First-principles data

* NaThCuS3 (Cmcm): PBEsol static dielectric constant 14.7
* GaAl2P2As (#44): GFN1-xTB (tight binding) cell volume per atom 21.8 Å^3/atom
* GeBiGaS4 (I-4m2), on the lattice of GeBiSbS4: LDA average nearest-neighbor distance ⟨dNN⟩ 2.572 Å, ⟨dNN⟩ (Ga site, 6-fold coordination) 2.604 Å
* GaB7N4P4 (#25): PBE+D3(BJ) enthalpy of formation -0.32 eV/atom
* FeCo3Ni8O16 (#160): PBE+U enthalpy of formation -1.24 eV/atom
* NaCl-type zinc(II) sulfide: PET-OMat-S (machine-learned potential) relative total energy (P63mc phase taken as zero) 322.4 meV per atom
* TiMoSi4 (F222), +4.5% uniaxial strain along [001]: PET-OMat-S (machine-learned potential) cell volume per atom 14.1 Å^3/atom
* ZnNi2O4 spinel: PBE unit cell dimension a 8.281 Å, ρ 5.772 g/cm3, average nearest-neighbor distance ⟨dNN⟩ 1.968 Å
* Cd3In (Pm-3m), on the lattice of Ag3In: PBE average nearest-neighbor distance ⟨dNN⟩ 2.995 Å, ⟨dNN⟩ (Cd site, 12-fold coordination) 2.995 Å
* Mn2CoSn3O9 (#15): PBE+U unit cell dimension a 5.600 Å, lattice parameter b 10.92 Å, unit-cell parameter c 13.21 Å, ∠(a, c) of the conventional cell 97.70 degrees
* ScBi3O6 (R3): MACE-MPA-0+D3(BJ) (machine-learned potential) enthalpy of formation -1.99 eV/atom
* GaAl6As5Sb2 (#160): r2SCAN calculated band gap Eg 0.51 eV
* Pb2ZrNbO6 (#99): MACE-MPA-0 (machine-learned potential) bulk modulus K 118 GPa
* Hf2NiCu (Amm2), +1.6% biaxial strain in the (010) plane, other dimensions held: PBEsol Fermi velocity averaged over the Fermi surface 2.109 10⁵ m/s, energy relative to the unstrained structure 7.829 meV per atom
* FeGe2 (Fmmm), +1.5% shear strain between [100] and [001]: SevenNet-0 (machine-learned potential) energy relative to the unstrained structure -0.012 meV per atom, σ_shear -0.026 GPa
* tantalum(V) oxide (#65), +1% biaxial strain in the (100) plane: PBE+rVV10L calculated band gap Eg 2.20 eV [measured: Ta2O5 (phase not stated): band gap = 4.0 eV (n-type)]